Sc₆SiSe₂S₃ (space group C2/m) by r2SCAN meta-GGA => nearest neighbours (Sc–S) 2.60 Å, nearest neighbours (Sc–Si) 2.62 Å, nearest neighbours (Sc–Se) 2.74 Å
Ba₄SrSb₃O₁₂ (space group Im-3m) by r2SCAN meta-GGA => permittivity at 633 nm (ε1) 3.4, permittivity at 633 nm (ε2) 0.15
Na₃BN₂ (space group P2₁/c) by r2SCAN meta-GGA => elastic constant (C11) 87.7 GPa, elastic constant (C12) 47.6 GPa, elastic constant (C13) 29.4 GPa, elastic constant (C22) 75.2 GPa, elastic constant (C23) 29.3 GPa, elastic constant (C33) 86.5 GPa
Ti₆IrTe₂ (space group P-62m), 193Ir Mössbauer spectrum by r2SCAN meta-GGA => isomer shift against Ir metal (Ir) 2.83 mm/s
CaBi2O5 (space group C2/c) by r2SCAN shifted to the HSE06 gap => refractive index at long wavelengths 3.05, electronic permittivity 9.32, refractive index at 589 nm 2.16, birefringence at long wavelengths 1.000, birefringence at 589 nm 0.176, onset of direct absorption at 1 per μm 0.68 eV
Ba₂VO(PO₄)₂ (space group C2/c) by r2SCAN+U => shear modulus 31.3 GPa, Young's modulus 79.4 GPa, Poisson ratio 0.27, density 4.12 g/cm³, hydrostatic bulk modulus 56.0 GPa, universal anisotropy index 0.61
Sr₂FeSnO₆ (space group Fm-3m) by r2SCAN+U => highest NQR line (O) 2.11 MHz
Y₂GeS (space group R-3m) by r2SCAN meta-GGA => calculated band gap 0.00 eV